DFT results

ZrNbMoN₅ in C2/m
functional: DFT-r2SCAN
E_f: -0.92 eV atom⁻¹